Simulation summary

DFT-HSE06 predicts that monoclinic MgZnMo₂O₈ (P2) has an energy of mixing from ZnMoO4 and MgMoO4 in the P2/c structure of -0.250 meV/atom.